First-principles data

Ag3AuC4N4S4 (space group Pm) / DFT (PBEsol) / electron band mass: 0.70 m0